Simulation summary

With WC, we obtain for a (0001) film of Mn2Ga2Si (ca. 10 Å thick, in the ordered crystal's own setting) a near-Fermi-level density of states (DOS, window half-width ≈ 0.2 eV) of 0.567 states/eV per atom, a spin polarization near the Fermi level of 8.39 % and a highest spin magnetic moment among all atomic sites of 2.665 μB.

Calculations on the (11-20) surface of Mg6Ir2Ag (P-3m1) (4.5 Å film) with DFT-LDA yield a near-Fermi-level density of states (DOS, window half-width ≈ 0.2 eV) of 0.340 states/eV per atom.

Calculations on the (100) surface of Nb3Al8 (C2/m) (13.8 Å film) with r2SCAN meta-GGA yield a near-Fermi-level density of states (DOS, window half-width ≈ 0.2 eV) of 0.344 states/eV per atom.

Calculations on the (001) surface of PtCu5Zn6 (Immm) (11.5 Å film) with r2SCAN meta-GGA yield a near-Fermi-level density of states (DOS, window half-width ≈ 0.2 eV) of 0.290 states/eV per atom.

Calculations on a (100)-oriented surface of YSc2ZrSb2 (I4mm, #107) (film 6.2 angstroms in thickness) with DFT (PBEsol) yield a near-Fermi-level density of states (DOS, window half-width ≈ 0.2 eV) of 1.175 states/eV per atom.

With HSE06 hybrid DFT, we obtain for Cr4AlGeC2 (P-6m2) a near-Fermi-level density of states (DOS, window half-width ≈ 0.2 eV) of 0.459 states/eV per atom.

Calculations on a (10-10)-oriented surface of CaCu2Ge (P63/mmc, #194) (film 10.7 angstroms in thickness) with OFR2 (remark: doubtful) yield a near-Fermi-level density of states (DOS, window half-width ≈ 0.2 eV) of 0.472 states/eV per atom.

Calculations on a (101)-oriented surface of Hf4AlP (P4/mcc, #124) (film 6.1 angstroms in thickness) with MVS yield a near-Fermi-level density of states (DOS, window half-width ≈ 0.2 eV) of 0.731 states/eV per atom.

With DFT-LDA, we obtain for the (010) surface of TaRh2 (Cmmm) (11.9 Å film) a near-Fermi-level density of states (DOS, window half-width ≈ 0.2 eV) of 0.591 states/eV per atom.

Calculations on a (010)-oriented surface of Au2Ag6Sb (Immm, #71) (film 4.3 angstroms in thickness) with r²SCAN+rVV10 yield a near-Fermi-level density of states (DOS, window half-width ≈ 0.2 eV) of 0.335 states/eV per atom.

Calculations on a (101) film of Mn2Co4Ga2C (ca. 8 Å thick, in the ordered crystal's own setting) with HSE06 hybrid DFT yield a near-Fermi-level density of states (DOS, window half-width ≈ 0.2 eV) of 0.174 states/eV per atom, a spin polarization near the Fermi level of 88.28 % and a highest spin magnetic moment among all atomic sites of 3.486 μB.

Calculations on a (100)-oriented surface of TiNb2 (I4/mmm, #139) (film 11.4 angstroms in thickness) with DFT (PBEsol) yield a near-Fermi-level density of states (DOS, window half-width ≈ 0.2 eV) of 1.212 states/eV per atom.